Within DFT-r2SCAN, vacancy-mediated Pt diffusion in NbN in P-6m2 (on Nb's site, paired with a vacancy of Nb) (remark: this method missed its lab check) is found to have a diffusion activation energy at constant vacancy concentration of 2.12 eV.
tungsten substituting for cobalt at the Σ5 (310)[001] symmetric tilt grain boundary in fluorite CoSi2 (substituting for Co 1.8 Å from the boundary plane, one solute atom per 0.89 nm²) was studied in DFT-r2SCAN (remark: not checked against measurements; a lower, rearranged form isn't counted), where its segregation energy from its most stable form, off the lattice sites beside an empty Co site, in bulk CoSi2 (negative if bound) equals -1.24 eV.
The band of the symmetric C-H stretch of CH3 bonded to C (2 modes per cell) at the reacting site after the step Ru(dmbd)(CO)3 → Ru(dmbd)(CO)2* + CO (dmbd = 2,3-dimethylbutadiene) on hydroxylated α-Al2O3(0001) surface with 15.3 bridging OH groups per nm² (1.4 nm² cell) was studied in r2SCAN+rVV10 (remark: the product may have lower forms), where its mean internuclear distance r of the bonds taking part in the stretch equals 1.095 Å and its axial component of the bond's Cartesian interatomic force constant equals 29.4 eV/Å².
Within RPBE//rev-vdW-DF2, C-precovered Rh(211) (5.6 C per nm²) with adsorbed CH (1.07 nm² cell) (remark: the same calculation in rev-vdW-DF2 missed its lab check on clean surfaces; the layer rearranges into a lower form than its reference) is found to have a reaction energy of formation from gaseous CH4 and gaseous H2 of 1.12 eV and an E_ads − E_ads(clean surface), positive if weaker of 0.10 eV.
Within HSE06+D3(BJ)//r2SCAN+rVV10, an isolated Co adatom on clean β-Si3N4(0001) (remark: the same calculation in r2SCAN+rVV10 missed its lab check on metal adatoms; the adatom is metastable, as it's lower once it enters or rearranges the surface; the surface is metastable, as it has a lower form) is found to have an adatom adsorption energy, E_ads = E(slab+atom) − E(slab) − E(atom) of -4.002 eV.
Within optB86b-vdW on r2SCAN geometries, vacancy-mediated Ir diffusion in MoP in P-6m2 (on P's site, paired with a vacancy of P) (remark: the same calculation in r2SCAN missed its lab check; an upper bound) is found to have a diffusion activation energy at constant vacancy concentration of 1.41 eV.
HCN adsorbed on θ-CuAl2(101) (Al/Cu-terminated) was studied in detailed balance with unit sticking on RPBE//rev-vdW-DF2 (remark: the same calculation in rev-vdW-DF2 missed its lab check on binding energies), where its log10 of the rate constant for desorption in s⁻¹ at 200 °C equals 10.8, its log10 of the rate constant for desorption in s⁻¹ at 300 °C equals 11.9 and its log10 of the rate constant for desorption in s⁻¹ at 400 °C equals 12.7.
A Si atom (bonded to 3 O at 1.70 to 1.91 Å; 0.0 Å from the defect's centre; 1.4 Å into the amorphous SiO2 from the interface) at a regular Si atom (as a self-trapping site) (charge -2; 1.4 Å into the amorphous SiO2 from the interface) in a stack of monoclinic-phase (001) HfO2 on top of a-SiO2 was studied in PBEsol ΔSCF on HSE06 geometries (remark: atoms' shifts narrowly missed their lab check; one small model of the interface; atoms move off their sites; the frozen core made Si's shifts 12% too large in test molecules), where its defect-induced shift in the Si 2p binding energy of the same atom equals -1.76 eV, its initial-state Si 2p binding energy shift relative to the same atom in the defect-free structure equals -1.69 eV and its final-state relaxation contribution to the Si 2p BE shift vs. the same atom with no defect equals -0.07 eV.
A Cl atom (in a molecule with no bond to the surface; bonded to Si; one of 2 alike) of intact adsorbed SiMe2Cl2 on amorphous SiO2 with 4.1 OH per nm² (coverage 0.69 per nm²) was studied in r2SCAN on r2SCAN+rVV10 geometries (remark: one small patch, and a learned potential made the glass; the surface is metastable, as it has a lower form), where its ground-state q_Bader(Cl) equals -0.76 e, its Bader charge of Cl with the core hole (hole charge included) equals 0.01 e, its number of electrons gained by the adsorbate on core-hole formation from Bader analysis, which overestimates the charge transfer equals 0.05 and its difference between the highest and lowest initial-state Cl 2p3/2 shifts of like atoms equals 0.10 eV.
O on N's site next to Si on Al's site in wurtzite AlN in P63mc (charge -1, spin 1/2, about Cs symmetry, nucleus: Al with 1 O at 1.82 Å and 3 N at 1.90 to 1.98 Å, 2.87 Å from the atom with the most spin, mean of 2 alike) was studied in DFT-HSE06 (remark: the isotropic part lacks core polarization), where its isotropic component of the aluminum-27 hyperfine interaction equals 77.2 MHz and its axial part b of the aluminum-27 hyperfine interaction (A∥ = A_iso + 2b) equals 10.6 MHz.
Within PBEsol on HSE06 geometries, a defect pair of a Ta-on-Sn substitution and a Sn vacancy in rutile SnO2 in P42/mnm (charge -2, spin 1/2, about C1 symmetry, nucleus: Sn with 6 O at 2.06 to 2.08 Å, 3.57 Å from the atom with the most spin) is found to have a net spin within the atom's Voronoi cell of -0.001 electrons.
Within DFT-r2SCAN, heavily P-doped ZnO (P6₃mc) at a doping level of 5.9×10²⁰ cm⁻³ (1.39% of Zn replaced) (periodic array of neutral dopants, at the undoped r2SCAN lattice, site symmetry 3m, no spin-orbit coupling) (remark: the same calculation in HSE06 missed its lab check) is found to have an electron effective mass from the plasma frequency of 0.527 m0 and a bare plasma frequency ωp of 2.15 eV.
Within RPBE//rev-vdW-DF2, the reaction Ru(cymene)(chd)* + O* → Ru(cyclo[C(CH(CH3)2)CHCHC(CH2)CHCH])(chd)* + OH* on Ru(0001) precovered with 5.0 O per nm² (1.59 nm² cell, chd: 1,3-cyclohexadiene, cymene: p-cymene) (remark: the clean surface's cell may differ in width) is found to have a transition-state energy relative to that on the clean surface, both referenced to the gas phase of 0.95 eV.
A defect pair of a Sc-on-Hf substitution and an Y-on-Hf substitution in HfZrO4 in Pc (polar orthorhombic phase, Hf and Zr in alternate (001) planes, charge -1, spin 1/2, about C1 symmetry, nucleus: Hf with 7 O at 2.08 to 2.23 Å, 3.58 Å from the atom with the most spin) was studied in DD-PBE0 on HSE06 geometries (remark: this charge is never the stable one; the isotropic part lacks core polarization), where its isotropic component of the ¹⁷⁷Hf hyperfine tensor equals -12.6 MHz and its ¹⁷⁷Hf dipolar HFC A_dip (A∥ = A_iso + 2A_dip) equals -0.27 MHz.
The reaction H2(g) + CH3* → H* + CH4(g) (exchange with a surface group; the molecule's H atom bonds to the surface group's C atom, and the rest of the molecule stays on the surface) at a surface Ga atom at the trench's edge on otherwise clean GaAs(001)-β2(2×4) surface (a neighbouring As bears H, 2.55 nm² cell) was studied in rev-vdW-DF2//r2SCAN+rVV10 (remark: not checked against measurements), where its reaction energy with both reactants and products at infinite separation equals 0.20 eV, its energy of the separated products relative to the separated reactants, at the best site found equals -0.24 eV and its reaction energy from separated reactants to adsorbed products, before desorption equals 0.02 eV.
Within rev-vdW-DF2//r2SCAN+rVV10, the etch reaction InF3(s) + N2H4(g) → InF3(N2H4)(g) of bulk InF3 in R-3c (remark: only r2SCAN+rVV10 has a lab check's verdict) is found to have a total reaction energy per atom removed of 1.48 eV.
Within HSE06-D3(BJ)//r2SCAN+rVV10, the ligand transfer F* + SiHCl(CH3)2 → H* + SiFCl(CH3)2, which hands H to a top Zr atom (originally bonded to 5 F and 3 O) on F-terminated m-ZrO2(-111) (18.0 F nm⁻²) (1.33 nm² cell) (remark: r2SCAN+rVV10 missed its lab check on barriers; the product has a lower form; the starting site has a lower form; the surface is metastable, as it has a lower form) is found to have an effective barrier including desorption, defined as the largest rise from any state to a later state of 1.48 eV.
Within DFT-r2SCAN, an O atom (bonded to 1 In, 2 Ga and 1 Zn; 2.90 Å from the defect) at two interstitial H from a split H2 (charge 0; as one H on metal and a hydroxyl; the metals nearest to either H are Zn at 1.6 Å, Ga at 2.4 Å, Zn at 2.5 Å, Ga at 2.6 Å and Zn at 2.7 Å) in low-density non-crystalline InGaZnO4 (mass density 5.53 g/cm³) (remark: not checked against measurements; a learned potential made the glass; with the core hole its sign may differ) is found to have an initial-state O 1s core-level shift (CLS) from the mean O binding energy in the defect-free film of -0.06 eV and an initial-state O 1s core-level shift (CLS) from the same atom's binding energy in the pristine structure of 0.38 eV.
Within harmonic transition-state theory on optB88-vdW//rev-vdW-DF2, the reaction Hf(N(CH3)2)3(NH2)* → Hf(N(CH3)2)3(NH)* + H* on Hf/N-terminated HfN(100) (remark: the same calculation in rev-vdW-DF2 missed its lab check on barriers) is found to have a log10 kf(200 °C) in s⁻¹ of 1.7, a log10 kf(300 °C) in s⁻¹ of 3.7, a log10 kf(400 °C) in s⁻¹ of 5.2 and a log10 of the reverse rate constant in s⁻¹ at 300 °C, per site at unit coverages of -3.6.
Within ωB97M-V/SMD//B3LYP-D4, the aqueous oxidation of the Si-Si bond of SiHF2-SiH3 (a cluster model of silicon) by ClO⁻ (3 further explicit waters, etchant at 1 mol/L, multistep oxidation) (remark: this method missed its lab check) is found to have a ΔGRC relative to isolated reactants (T = 25 °C) of 24.4 kJ/mol, a ΔG(INT1, adduct) at 25 °C relative to separated reactants of 17.2 kJ/mol, a Gibbs free energy of the second intermediate (adduct) relative to the separated reactants at 25 °C of -19.4 kJ/mol, a Gibbs energy of the third transition state relative to the separated reactants (Si-O forms, Si-Si breaks and O-Cl breaks, 25 °C) of 6.6 kJ/mol and a relative free energy of the product complex (PC) at 25 °C, with the sum of the isolated reactants set to zero of -507.8 kJ/mol.
Within RPBE//r2SCAN+rVV10, the etch step (*Si)2(*SiH)Si• + C2F6(g) → (*Si)2(*SiH)SiF + CF3(CF2)(g) (the dangling bond taking F from C2F6) on Si(100)-2×1 with the dangling bond of every dimer atom saturated by one H (1.18 nm² cell) (remark: not checked against measurements) is found to have an adsorption energy of the pre-reaction complex (negative if exothermic) of 0.18 eV, an E_rxn (non-interacting products minus non-interacting reactants) of -0.51 eV, a reaction energy from separated reactants to adsorbed products of -0.37 eV and a desorption energy E_des of the volatile product of -0.14 eV.
Within HSE06 ΔSCF on r2SCAN geometries, an In atom (with a share of the trapped electrons; neighbours O at 2.19, 2.22, 2.29 and 2.38 Å; nearest metal Zn at 2.82 Å; 2.88 Å from the defect) at interstitial H (charge -1; as a hydroxyl; nearest metals Zn at 2.4 Å, Zn at 2.7 Å, Zn at 2.7 Å, In at 2.8 Å and In at 2.9 Å) in amorphous ternary oxide containing indium and zinc in a mole ratio of 1 to 3 (remark: not checked against measurements; a learned potential made the glass; it may ionize in a larger cell; metals trap two of the electrons, and in HSE06 such forms are almost never as stable as charge +1; includes a lasting rearrangement of the glass; without the cell's charged background, about 0.2 eV higher per unit of positive charge) is found to have an In 3d core-level shift (CLS) from the mean In binding energy in the pristine film of -0.88 eV.
Within DFT-HSE06, a Pd-on-Hf substitution in monoclinic HfO2 in P21/c (charge +2, spin 1, about C1 symmetry, nucleus: O with 1 Pd at 2.10 Å and 3 Hf at 2.20 to 2.46 Å, 3.14 Å from the atom with the most spin) is found to have an isotropic ¹⁷O HFCC of -6.59 MHz, a ¹⁷O dipolar hyperfine coupling T (A∥ = a_iso + 2T) of -4.69 MHz, a ¹⁷O quadrupole coupling constant of -5.48 MHz, an EFG asymmetry (Vxx − Vyy)/Vzz of 0.30, a net spin within the atom's Voronoi cell of 0.055 electrons and a Ns↑ − Ns↓ in the atom's PAW sphere of 0.002 electrons.
Magnesium on the aluminum sublattice at the As-core 30° Shockley partial dislocation in AlAs in F-43m (Burgers vector 1/6⟨112⟩, line along ⟨110⟩, glide plane (111), core structure: glide set, with its core atoms paired along the line, one defect per 16.1 Å of line) was studied in DFT-r2SCAN (remark: this method missed its lab check in Si; includes the potential of a charged line, which depends on the cell), where its binding energy to the dislocation (positive = attractive) at a Fermi level 0.69 eV above the VBM equals 0.56 eV and its binding energy to the dislocation (positive = attractive) at a Fermi level 1.05 eV above the VBM equals 0.56 eV.